| formula | space group | system | functional | unit-cell parameter a [Å] | cell parameter along the c axis [Å] | doped-site bond distance d_avg, averaged over the 2 nearest neighbours [Å] | relative change in volume per atom [%] |
|---|---|---|---|---|---|---|---|
| Ruddlesden-Popper Ba2ZrO4 | I4/mmm | C substituting for O (next to 2 Zr), 1 in 20 | DFT (r2SCAN) | 4.237 | 13.43 | 2.272 | 1.677 |